| Formula | Symmetry | System | experiment | Functional | Remark | Surface energy [J m-2] |
|---|---|---|---|---|---|---|
| trigonal BaZrS3 (barium zirconium sulfide) | P3m1, No. 156 | (11-20) surface, 6.7 Å thick film | - | PET-OMat-S (machine-learned potential) | - | 0.00 |
| rhombohedral ordered AlP0.5As0.5(11-20) slab | R3m, No. 160 | 7.9 Å thick film | - | PET-OMAD-S+D3(BJ) (machine-learned potential) | - | 1.14 |
| body-centered cubic gold(110) slab | - | 11.5 Å thick film | Au (Fm-3m): mean surface energy = 1.4 J/m² (solid-vapor) | EAM (force field) | - | 0.95 |
| orthorhombic Al4Cu(010) slab | Immm, No. 71 | 7.7 Å thick film | - | DFT (PBE) | doubtful: it includes the strain energy of another functional's geometry | 0.99 |
| CdZn2O3 | C2 | (100) surface, 10.2 Å film | - | DFT (PBE) | - | 0.77 |
| trigonal MgCd5S5Se(10-10) slab | P31m, No. 157 | 6.2 Å thick film | - | CHGNet 0.3.0 (machine-learned potential) | - | 0.20 |
| orthorhombic ordered Mg0.2Zn0.8S(100) slab | Imm2, No. 44 | 5.7 Å thick film | - | DFT (LDA) | doubtful: it includes the strain energy of another functional's geometry | 0.76 |
| rhombohedral ordered LiTa0.5Nb0.5O3(11-20) slab | R-3, No. 148 | 5.2 Å thick film | - | SevenNet-l3i5+D3(BJ) (machine-learned potential) | - | 1.11 |
| Li3InGa | R3m | (11-20) surface, 6.8 Å film | - | DFT (PBE) | doubtful: it includes the strain energy of another functional's geometry | 0.75 |
| tetragonal Al2CoRu(110) slab | P4/mmm, No. 123 | 4.1 Å thick film | - | SevenNet-0 (machine-learned potential) | - | 2.20 |
| orthorhombic Mo2C (dimolybdenum carbide) | Pbcn, No. 60 | (001) surface, 5.2 Å thick film | - | DFT (PBEsol) | - | 3.17 |
| orthorhombic Zn2SnO4 (zinc orthostannate) | Pbam, No. 55 | (010) surface, 9.7 Å thick film | - | SevenNet-l3i5 (machine-learned potential) | - | 0.40 |
| trigonal ordered CdSe0.5Te0.5(11-20) slab | P3m1, No. 156 | 13.3 Å thick film | - | DFT (PBE) | doubtful: it includes the strain energy of another functional's geometry | 0.16 |
| trigonal Be2MgAs2(11-20) slab | P-3m1, No. 164 | 11.3 Å thick film | - | DFT (PBEsol) | - | 0.81 |
| trigonal Al4Li5(10-10) slab | P-3m1, No. 164 | 11.5 Å thick film | - | PBE+D3(BJ) | doubtful: it includes the strain energy of another functional's geometry | 1.23 |
| orthorhombic ordered In0.4Al0.6P(100) slab | Imm2, No. 44 | 6.0 Å thick film | - | DFT (PBE) | doubtful: it includes the strain energy of another functional's geometry | 0.82 |